Computed values

Crystal, Space group, System, Theory, Remark, Result
NbFe2In, "Fm-3m, cubic", -, r2SCAN+SOC, "doubtful: a missing or small moment may come from starting with too little spin, or none", calculated smallest valence-to-conduction band gap at the same k-point 0.230 eV
Ir5Al, "Cmmm, orthorhombic", "Fe dopant on an Ir site (Fe_{Ir}) (site 1 of 3), 1 of 30 replaced", HSE, -, N(E) within ~0.4 eV of E_F 0.607 states/eV per atom; spin polarisation in the vicinity of the Fermi level 2.35 %; total magnetization of the cell 3.818 μB; largest on-site spin moment 3.595 μB
LiMnF4, "P21/c, monoclinic", -, LDA+U, -, calculated band gap E_g 1.93 eV
Ti5WZn2, I4/mmm, "Nb substituting for Ti (next to 8 Ti, 2 W and 4 Zn), 1 in 20", HSE, -, N(E) within ~0.4 eV of E_F 0.830 states/eV per atom
YSc3Ni4, "R-3m, rhombohedral", "neutral antisite Sc on the Ni sublattice (Sc_{Ni}) (11-fold site), 32-atom host supercell", GGA-PBEsol, -, N(E) within ~0.4 eV of E_F 0.767 states/eV per atom
BaSrMgPd(11-20) slab, "R3m, rhombohedral", film thickness 9.1 Å, TASK, -, work function 2.32 eV
PtAu7, "Fm-3m, cubic", "neutral Au-site vacancy (V_{Au}) (next to 12 Au), 32-atom host supercell", r²SCAN, -, average outward breathing displacement of the defect's nearest neighbours -0.055 Å; maximum displacement of a host atom from its unrelaxed position 0.055 Å
ordered Ga0.125Al0.875As, "Pmm2, orthorhombic", -, HSE, -, mean atomic volume 22.9 Å^3/atom
Lu5Ga3O, "Fmmm, orthorhombic", -, HISS, -, N(E) within ~0.4 eV of E_F 0.169 states/eV per atom
SrZrGe2O7, C2, -, HSE, -, a-axis length 7.194 Å; length of lattice vector b 8.920 Å; unit-cell parameter c 4.863 Å
Zr2VTe6, -, "neutral Te-site vacancy (v_{Te}) (next to 3 Zr) in a sheet, 27-atom host supercell", TM, doubtful, work function 4.72 eV
Ti3Rh2NiGaAl2, "Amm2, orthorhombic", -, HSE, -, Voigt–Reuss–Hill shear modulus 92.96 GPa; modulus of elasticity (Hill average) 237.0 GPa; isotropic Poisson ratio (VRH) 0.275
Ru5Rh(10-10) slab, "R32, rhombohedral", film thickness 8.1 Å, HISS, -, work function 4.32 eV
MnRh3Zn4, "P4/mmm, tetragonal", "neutral antisite Mn on the Zn sublattice (Mn_{Zn}) (next to 8 Rh and 6 Zn), 32-atom host supercell", r²SCAN, -, N(E) within ~0.4 eV of E_F 0.469 states/eV per atom; spin polarisation in the vicinity of the Fermi level -1.16 %; total magnetization of the cell 20.21 μB; largest on-site spin moment 3.953 μB
PdCu4In, "F-43m, cubic", "Ga dopant on an In site (Ga_{In}), 1 of 4 replaced", GGA-PBEsol, -, energy of substitution 0.31 eV
Cs2SrZn2Se4(010) slab, "C2/m, monoclinic", film thickness 8.5 Å, HSE, -, ionization energy 4.61 eV
Zr5TiZn6, "Cmmm, orthorhombic", "neutral antisite Ti on the Zn sublattice (Ti_{Zn}) (next to 1 Ti, 6 Zn and 7 Zr), 36-atom supercell, elemental reference states", PET-OMat-S (machine-learned potential), -, formation energy 0.90 eV
InGaAlSb3, "Amm2, orthorhombic", -, GGA-PBEsol, -, compression modulus 52 GPa
CaV3O8(110) slab, "C2/m, monoclinic", film thickness 4.7 Å, HSE, -, conduction band minimum below the vacuum level 5.05 eV
SnPt3Se8, "P-3m1, trigonal", "neutral antisite Pt on the Se sublattice (Pt_{Se}) (site 1 of 4), 36-atom supercell, elemental reference states", SCAN+rVV10, doubtful: it includes the strain energy of another functional's geometry, formation energy 1.15 eV
Y3Ge2(100) slab, "P4/mbm, tetragonal", film thickness 7.5 Å, SevenNet-l3i5 (machine-learned potential), -, surface energy per unit area 0.97 J m-2
SnHgS2, "P3m1, trigonal", "Br dopant on a S site (Br_{S}) (site 1 of 2), 1 of 18 replaced", PET-OMat-S (machine-learned potential), -, energy of substitution -0.08 eV
Rb2PdO2(010) slab, "Immm, orthorhombic", film thickness 9.2 Å, MS0, -, calculated smallest valence-to-conduction band gap at the same k-point 0.840 eV
ZrV2Te6, -, 2D slab, v2-sregTM, -, work function 5.18 eV